Computed values

- Fm-3m BaO(100) on P213 FeSi(100): r²SCAN+rVV10 work of separation per unit area 1.11 J/m², minimum interfacial distance 1.70 Å, interfacial dipole energy -2.95 eV
- P-3m1 PdTe2(0001) on P63/mmc Ru(0001), fit 2: r²SCAN+rVV10 work of separation per unit area 2.51 J/m², minimum interfacial distance 2.56 Å, contact potential difference -0.282 eV